Simulation summary

Within r²SCAN+rVV10, a surface O atom (bonded to 3 Hf, and to Zr of the adsorbate; 0.4 Å below the adsorbate-free surface's top heavy atom) beside intact adsorbed ZrCp(NMe2)3 on bare, unpassivated (-111) surface of the monoclinic polymorph of HfO2 (adsorbed at an areal density of 0.76/nm²) is found to have a minimum bond distance r_min(O–Hf) of 2.19 Å, a longest O–Hf bond length of 2.32 Å and a d(O–Zr_ads) of 2.52 Å.